Nb3N (space group No. 20) was studied in DFT-PBEsol, where its bulk modulus equals 228 GPa. CuPrSrSe3 (space group No. 62) was studied in r2SCAN+rVV10, where its bulk modulus equals 51 GPa. Within DFT (r2SCAN), Re2W3B4C3 (space group No. 156) is found to have a bulk modulus of 380 GPa. Mn3Ti2Ge (space group No. 194) was studied in DFT (r2SCAN), where its bulk modulus equals 95 GPa. Within DFT (r2SCAN), PtNiV2Si2 (space group No. 31) is found to have a bulk modulus of 178 GPa. Within r2SCAN+rVV10, Mn2MgTe3 (space group No. 129) is found to have a bulk modulus of 24 GPa. AlNiS2 (space group No. 24) was studied in DFT (r2SCAN), where its bulk modulus equals 91 GPa. VTiSb (space group No. 164) was studied in DFT (r2SCAN), where its bulk modulus equals 104 GPa. ScNaTe2 (space group No. 166) was studied in r2SCAN+rVV10, where its bulk modulus equals 37 GPa. Within r2SCAN+U, nickel orthophosphate (space group No. 166) is found to have a bulk modulus of 177 GPa. V2Sc5MgLiN8 (space group No. 156) was studied in DFT (r2SCAN), where its bulk modulus equals 202 GPa. BaGeTeO6 (space group P312) was studied in DFT (r2SCAN), where its bulk modulus equals 106 GPa.